First-principles data

formula & symmetry & case & functional & mean outward NN displacement Δr around the defect [angstrom] & largest host-atom relaxation distance [angstrom] \\
\hline
ordered In₀.₂₅Ga₀.₅Al₀.₂₅As & #160 & neutral As monovacancy (next to 4 Ga), 32-atom cell & PBE & -0.094 & 0.483 \\
ordered Sn₀.₂₅Ge₀.₁₂₅Si₀.₆₂₅ & #160 & neutral Sn monovacancy (site 1 of 2), 32-atom cell & r2SCAN & -0.814 & 2.814 \\